Calculated properties

formula & case & theory & change in the slab's outward dipole per simulation cell on going from the unreacted surface to the saddle point [e Å] & TS Hirshfeld charge (reacting Cl atom) [e] & TS Hirshfeld charge (reacting H atom) [e] & μ$_{⊥}$(products adsorbed) − μ$_{⊥}$(initial surface) per cell, positive toward the vacuum [e Å] \\
\hline
H/Si(100)-(2×1) with H-Si-Si-H dimers & etch step (*Si)2(*SiH)SiH + HCl(g) → (*Si)2SiHCl + *SiH2 (HCl breaking the Si-Si dimer bond; biaxially strained by -2%), 1.14 nm² cell & r²SCAN+rVV10 & -0.49 & -0.26 & -0.04 & -0.12 \\